Compound	System	Theory	Remark	Result
amorphous HfO₂ with a surface F density of 6.7 nm⁻²	reaction F* + MoOCl4 → Cl* + MoOFCl3, 10 Pa gas pressure, 1.19 nm² cell	transition-state theory on r2SCAN+rVV10	this method missed its lab check on sticking probabilities; one patch of a glass that a learned potential made; the slab has a lower form; with estimated vibrations	log10 of the net rate per site in s⁻¹, ignoring competing reactions (150 °C) -2.0; log10 of the net rate per site in s⁻¹, ignoring competing reactions (250 °C) 1.1; log10 of the net rate per site in s⁻¹, ignoring competing reactions (350 °C) 2.0; log10 of the net rate per site in s⁻¹, ignoring competing reactions (450 °C) 1.7
bare Cu(111) slab	reaction [C12H28NSi]* + HfCp(NMe2)3 → NMe2* + [C12H28NSi]Hf(C5H5)(NMe2)2* (HfCp(NMe2)3 = (cyclopentadienyl)tris(dimethylamido)hafnium) at a full inhibitor layer of (dimethylamino)dimethyl(octyl)silane (bound by SiMe2(nOct)(NMe2) → SiC12H28N* + ½ H2; 1.3 per nm²), 10 Pa gas pressure, 1.48 nm² cell	transition-state theory on optB88-vdW//r2SCAN+rVV10	not checked against measurements; the product can fall back, so it assumes a further step that takes 1 s; with estimated vibrations	log10 of the net rate per site in s⁻¹, ignoring competing reactions (150 °C) -20.4; log10 of the net rate per site in s⁻¹, ignoring competing reactions (250 °C) -18.7; log10 of the net rate per site in s⁻¹, ignoring competing reactions (350 °C) -18.2
amorphous SiO2 with 4.1 OH per nm²	reaction O-H* + CoCp(CO)2 → O-Co(CO)2* + CpH (CoCp(CO)2 = dicarbonyl(cyclopentadienyl)cobalt) at a full inhibitor layer of acetic acid (bound by AcOH + OH* → C2H3O2* + H2O; 3.4 per nm²), less one molecule per cell,, 1.45 nm² cell, gas at 10 Pa	transition-state theory on rev-vdW-DF2//r2SCAN+rVV10	not checked against measurements; one patch of a glass that a learned potential made; the slab has a lower form; with estimated vibrations	log10 of the net rate per site in s⁻¹, ignoring competing reactions (150 °C) -17.6; log10 of the net rate per site in s⁻¹, ignoring competing reactions (250 °C) -14.3; log10 of the net rate per site in s⁻¹, ignoring competing reactions (350 °C) -12.1
(110)-oriented W with a (2×1) superstructure of O in threefold hollows (one O per two surface W atoms)	reaction Ru(EtCp)2 → C14H17Ru* + H* (by C-H scission, on the surface's metal atoms; Ru(EtCp)2 = bis(ethylcyclopentadienyl)ruthenium) at a full inhibitor layer of (dimethylamino)trimethylsilane (bound by SiMe3(NMe2) → SiC3H9* + C2H6N*; 1.2 per nm²), less one molecule per cell,, 10 Pa gas pressure, 1.70 nm² cell	transition-state theory on r2SCAN+rVV10	not checked against measurements; assumes that the H is carried off; with estimated vibrations	log10 of the net rate per site in s⁻¹, ignoring competing reactions (150 °C) 4.1; log10 of the net rate per site in s⁻¹, ignoring competing reactions (250 °C) 3.5; log10 of the net rate per site in s⁻¹, ignoring competing reactions (350 °C) 2.9
bare Ru(0001) slab	reaction Hf(MeCp)2Me2 → Hf(MeCp)Me2* + MeCp* (Hf(MeCp)2Me2 = dimethylbis(methylcyclopentadienyl)hafnium) at a full inhibitor layer of aniline (bound by aniline → C6H6N* + ½ H2; 1.9 per nm²), 10 Pa gas pressure, 1.57 nm² cell	transition-state theory on r2SCAN+rVV10	not checked against measurements; from a constrained structure, not a true saddle; other bonds change too; the product can fall back, so it assumes a further step that takes 1 s; with estimated vibrations	log10 of the net rate per site in s⁻¹, ignoring competing reactions (150 °C) -10.3; log10 of the net rate per site in s⁻¹, ignoring competing reactions (250 °C) -11.2; log10 of the net rate per site in s⁻¹, ignoring competing reactions (350 °C) -11.8
pristine (100) surface of TiN	reaction [C4H9S]* + InMe3 → Me* + [C4H9S]InMe2 (InMe3 = trimethylindium) at a full inhibitor layer of butanethiol (bound by BuSH → C4H9S* + ½ H2; 5.6 per nm²), less one molecule per cell,, 10 Pa gas pressure, 1.78 nm² cell	transition-state theory on rev-vdW-DF2//r2SCAN+rVV10	not checked against measurements; from a constrained structure, not a true saddle; in the adsorbed product the ligand only bridges to the surface; its electronic state is in doubt; the products lie above the transition state; the reference layer relaxed to a lower form; the separated products may be too high; the top may be a constrained point on the way into the layer; with estimated vibrations	log10 of the net rate per site in s⁻¹, ignoring competing reactions (150 °C) -8.6; log10 of the net rate per site in s⁻¹, ignoring competing reactions (250 °C) -5.8; log10 of the net rate per site in s⁻¹, ignoring competing reactions (350 °C) -4.1